Simulation summary

1. amorphous In-Ga-O with In:Ga = 1:1, O atom (bonded to 1 In and 2 Ga; 2.82 Å from the defect) at an O vacancy with one H 2.1 Å away (charge -1; as H on metal; the missing O was bonded to 3 Ga; the metals nearest to the vacant site are Ga at 1.7 Å, In at 1.7 Å, Ga at 2.7 Å, Ga at 3.3 Å and Ga at 3.4 Å): HSE06 on r2SCAN geometries (remark: such values missed their lab check; a learned potential made the glass; metals trap two of the electrons, and in HSE06 such forms are almost never as stable as charge +1; includes a lasting rearrangement of the glass) ¹⁷O NMR quadrupolar coupling parameter C_Q 5.84 MHz
2. amorphous In-Ga oxide (In:Ga = 2:1), O atom (bonded to 1 In and 3 Ga; to 3 Ga without the defect; 3.64 Å from the defect) at an O vacancy holding one H (charge -1; as H on metal; the missing O was bonded to 2 In and 2 Ga; nearest metals In at 1.6 Å, In at 2.0 Å, Ga at 2.2 Å, Ga at 3.0 Å and Ga at 3.3 Å): HSE06 on r2SCAN geometries (remark: such values missed their lab check; a learned potential made the glass; it may ionize in a larger cell; metals trap two of the electrons, and in HSE06 such forms are almost never as stable as charge +1; includes a lasting rearrangement of the glass) ¹⁷O NMR quadrupolar coupling parameter C_Q -3.42 MHz
3. amorphous Ga-Zn-O with Ga:Zn = 1:1, O atom (bonded to 2 Ga and 1 Zn; 3.13 Å from the defect) at interstitial H (charge -1; as H on metal; nearest metals Zn at 1.6 Å, Zn at 1.7 Å, Ga at 2.8 Å, Ga at 3.3 Å and Zn at 3.4 Å): r2SCAN meta-GGA (remark: such values missed their lab check; a learned potential made the glass; usually not the lowest form at this charge; includes a lasting rearrangement of the glass) ¹⁷O NMR quadrupolar coupling parameter C_Q 5.07 MHz, quadrupolar asymmetry parameter ηQ 0.34
4. amorphous In-Ga-Zn oxide (In:Ga:Zn = 1:2:1), O atom (bonded to 2 In and 1 Ga at 1.83 to 2.16 Å), defect-free, quenched sample 7: r2SCAN with semicore states (remark: such values missed their lab check; a learned potential made the glass) ¹⁷O NMR quadrupolar coupling parameter C_Q 5.55 MHz
5. a-In–Ga–Zn–O with cation ratio In:Ga:Zn = 1:3:6, O atom (of a hydroxyl; neighbours Zn at 1.97 Å (which has 4 O), Zn at 2.07 Å (4 O), In at 2.34 Å (6 O); H at 0.993 Å; 0.99 Å from the defect) at interstitial H (charge +1; as a hydroxyl; nearest metals Zn at 2.3 Å, Zn at 2.4 Å, Zn at 2.5 Å, Zn at 2.6 Å and In at 2.8 Å): LAK on r2SCAN geometries (remark: such values missed their lab check; a learned potential made the glass; includes a lasting rearrangement of the glass) ¹⁷O NMR quadrupolar coupling parameter C_Q -4.50 MHz, quadrupolar asymmetry parameter ηQ 0.27
6. amorphous In-Zn-O with In:Zn = 5:1, O atom (bonded to 4 In; 3.60 Å from the defect) at an O vacancy (charge +2; the missing O was bonded to 2 In and 1 Zn; nearest metals Zn at 2.3 Å, In at 2.5 Å, In at 2.9 Å, Zn at 3.2 Å and In at 3.2 Å): r2SCAN meta-GGA (remark: such values missed their lab check; a learned potential made the glass) ¹⁷O NMR quadrupolar coupling parameter C_Q 3.45 MHz, quadrupolar asymmetry parameter ηQ 0.35
7. a-In2O3, O atom (bonded to 3 In; 3.44 Å from the defect) at an O vacancy (charge +2; the missing O was bonded to 3 In; nearest metals In at 2.2 Å, In at 2.4 Å, In at 2.6 Å, In at 3.0 Å and In at 3.4 Å): LAK on r2SCAN geometries (remark: such values missed their lab check; a learned potential made the glass) ¹⁷O NMR quadrupolar coupling parameter C_Q 3.53 MHz
8. amorphous Ga-Zn oxide (Ga:Zn = 5:1), O atom (bonded to 2 Ga and 1 Zn; 2.42 Å from the defect) (the lower in coupling of 2 such) at interstitial H (charge -1; as a hydroxyl; nearest metals Ga at 2.5 Å, Zn at 2.6 Å, Ga at 2.7 Å, Zn at 2.8 Å and Ga at 3.0 Å): r2SCAN meta-GGA (remark: such values missed their lab check; a learned potential made the glass; metals trap two of the electrons) ¹⁷O NMR quadrupolar coupling parameter C_Q 4.56 MHz, quadrupolar asymmetry parameter ηQ 0.82